{"formula": "orthorhombic CaSrGe2", "sg": "Pmc21", "xc": "r²SCAN", "abs(C_Q) for Ca [MHz]": 1.83, "highest ν_NQR(Ca) [MHz]": 0.390}
{"formula": "LaRhSi", "sg": "P213", "xc": "r²SCAN", "Si 3p electron count per atom (filled states)": 2.8, "centroid of the occupied Si 3p PDOS (E_F = 0) [eV]": -2.82}
{"formula": "orthorhombic PbRb2CsBr5", "sg": "Immm", "xc": "r2SCAN+rVV10", "cell volume per atom [A^3/atom]": 42.2}
{"formula": "tetragonal Al4GaPd3Ca2", "sg": "P-4m2", "xc": "r²SCAN", "plasma frequency [eV]": 5.16, "Fermi-surface rms average of v_F [×10⁵ m/s]": 6.34, "interconnect figure of merit ρλ [×10⁻¹⁶ Ω m²]": 12.5, "smallest intraband plasma frequency [eV]": 3.47, "highest plasma frequency ω_p in any direction [eV]": 5.82, "product of bulk resistivity and mean free path (ρ_0λ) along the optimal axis [×10⁻¹⁶ Ω m²]": 9.81}
{"formula": "monoclinic CoNi3Ca4Si8O24", "sg": "P2", "xc": "r2SCAN+U", "net magnetization [μ_B/atom]": 0.03}
{"formula": "trigonal BeAcGeH", "sg": "P3m1", "xc": "r²SCAN", "EFG V_zz (Ge) [×10²¹ V/m²]": -3.15, "(V_xx − V_yy)/V_zz at the Ge site": 0.00, "abs(C_Q) for Ge [MHz]": 14.9, "highest ν_NQR(Ge) [MHz]": 2.48, "EFG V_zz (H) [×10²¹ V/m²]": 0.46, "(V_xx − V_yy)/V_zz at the H site": 0.00}
{"formula": "hexagonal In2Pd4YLa", "sg": "P-6m2", "xc": "r²SCAN", "average Bader volume per La atom [Å^3]": 21.9, "average Bader volume per Y atom [Å^3]": 15.5, "average Bader volume per Pd atom [Å^3]": 22.3, "average Bader volume per In atom [Å^3]": 21.1}
{"formula": "trigonal TiCrAsO6", "sg": "P-31c", "xc": "r2SCAN+U shifted to the HSE06 gap", "static refractive index n(0)": 2.21, "ion-clamped dielectric constant": 4.88, "real part of the complex refractive index at 589 nm": 2.28, "birefringence in the long-wavelength limit": 0.107, "birefringence at 589 nm": 0.111, "V_d": 22}
{"formula": "Na3PaPu2Te6", "sg": "C2/m", "xc": "r2SCAN+rVV10", "worst-axis resistivity scaling figure of merit ρ_0 × λ [×10⁻¹⁶ Ω m²]": 903, "spin polarization P of the electric current [%]": 100}
{"formula": "rhombohedral V3LiCs2F12", "sg": "R-3", "xc": "r2SCAN+U", "elastic constant C15 [GPa]": 0.7}
{"formula": "monoclinic Os2K4O9", "sg": "C2", "xc": "r²SCAN", "shortest Os–O bond length [Å]": 1.75, "shortest K–O bond length [Å]": 2.61}
{"formula": "orthorhombic AlAgTeSe", "sg": "I212121", "xc": "r2SCAN+rVV10 shifted to the HSE06 gap", "refractive index n_a at 589 nm": 2.87, "RI at 589 nm (along b)": 2.85, "refractive index n_c at 589 nm": 2.89}
{"formula": "K11LiMn4O16", "sg": "I-42m", "xc": "r2SCAN+U", "ΔH_f [eV per atom]": -1.83}
{"formula": "orthorhombic rubidium tetrachlorozincate (Rb2ZnCl4)", "sg": "Pnma", "xc": "r2SCAN+SOC", "r2SCAN band gap with spin-orbit coupling [eV]": 5.23}
{"formula": "orthorhombic Zn2Au", "sg": "Cmcm", "xc": "r²SCAN", "spectral width of the hyperbolic regime [eV]": 0.00, "absorptive part ε_2 of the interband dielectric function averaged from 800 to 2500 nm": 25}
{"formula": "ZnZrO3", "sg": "R-3c", "xc": "r²SCAN", "average Bader volume per Zn atom [Å^3]": 10.6, "average Bader volume per Zr atom [Å^3]": 10.0, "average Bader volume per O atom [Å^3]": 13.2}